Simulation summary

At the PBEsol ΔSCF on r²SCAN+rVV10 geometries level, a C atom (bonded to 2 N and C; one of 2 alike) of intact adsorbed bis(N,N'-diisopropylacetamidinato)magnesium on hydroxylated α-cristobalite SiO2(101) (single silanols, 4.9 OH/nm²) (coverage 0.61 per nm²) (remark: not checked against measurements; at best metastable, as a reacted form is lower) shows a core-level C 1s binding-energy shift (relative to C bonded to 2 N and C in gaseous Mg(iPr-amd)2) of 0.15 eV.

According to PBEsol ΔSCF on r²SCAN+rVV10 geometries, a C atom (in a molecule with no bond to the surface; bonded to 3 H and N; one of 3 alike) of intact adsorbed NMe3 on Si(100)-(2×1) with every dimer capped by one OH and one H, the OH groups aligned on one side of the row (coverage 0.85 per nm²) (remark: not checked against measurements; the surface is metastable, as it has a lower form) has a core-level C 1s binding-energy shift (relative to C bonded to 3 H and N in gaseous NMe3) of -0.64 eV.

According to PBEsol ΔSCF on r²SCAN+rVV10 geometries, a C atom (bonded to 2 H and 2 C) of intact adsorbed EtCOOH on HfO2(-111) (monoclinic, fluorinated, F coverage 18.3 nm⁻²) (coverage 0.76 per nm²) (remark: not checked against measurements; the surface is metastable, as it has a lower form; a bond of the surface opens) has a core-level C 1s binding-energy shift (relative to C bonded to 2 H and 2 C in gaseous EtCOOH) of 0.19 eV.

According to PBEsol ΔSCF on r²SCAN+rVV10 geometries, a C atom (in C6H18N3Zr; bonded to 3 H and N; one of 6 alike) of the adsorbed product of the step O-H* + Zr(NMe2)4 → O-Zr(NMe2)3* + HNMe2 on hydroxylated monoclinic ZrO2(001) surface (7.5 bridging OH/nm²) (coverage 0.93 per nm²) (remark: not checked against measurements; the product may have lower forms) has a C 1s core-level binding-energy shift relative to C bonded to 3 H and N in gaseous Zr(NMe2)4, averaged over 8 such atoms of -0.48 eV.

At the RPBE ΔSCF on r²SCAN+rVV10 geometries level, a C atom (in C8H20N2Si; bonded to N and 3 C; C-N 1.47 Å, C-C 1.53 Å) of reacted SiH2(NHtBu)2 (split into C8H20N2Si (on O and Ru) and 2 × H (on Ru)) on O(2×2)/Ru(0001) surface with hcp-site O at 1/4 ML coverage (coverage 0.57 per nm²) (remark: not checked against measurements; other products may be lower) shows a core-level C 1s binding-energy shift (relative to C bonded to N and 3 C in gaseous SiH2(NHtBu)2, after adding the adsorbate-free surface's work function) of -0.47 eV.

According to PBEsol ΔSCF on r²SCAN+rVV10 geometries, a C atom (in C2H5S; bonded to 2 H, C and S) of reacted EtSH (split into C2H5S (on Al) and H (on O)) on hydroxylated α-Al2O3(1-102) surface with 4.1 terminal and 4.1 bridging OH groups per nm² (coverage 0.82 per nm²) (remark: not checked against measurements; other products may be lower) has a C 1s chemical shift relative to C bonded to 2 H, C and S in gas-phase ethyl mercaptan of -1.60 eV.

At the HSE06 ΔSCF on r²SCAN+rVV10 geometries level, a C atom (in C2H5; bonded to 2 H and C, and to Ti of the surface) of the adsorbed product of the step ZnEt2 → ZnEt* + Et* on bare r-TiO2(110) (rutile phase) (coverage 0.87 per nm²) (remark: not checked against measurements; the product may have lower forms) shows a core-level C 1s binding-energy shift relative to C bonded to 3 H and C in gaseous ZnEt2 of -1.53 eV.

At the PBEsol ΔSCF on r²SCAN+rVV10 geometries level, a C atom (bonded to 3 H and C) of intact adsorbed butanal on bare W(110) (coverage 0.88 per nm²) (remark: not checked against measurements; the hole is probably overscreened in this small cell) shows a core-level C 1s binding-energy shift (relative to C bonded to 3 H and C in gaseous butanal, after adding the adsorbate-free surface's work function) of -0.88 eV.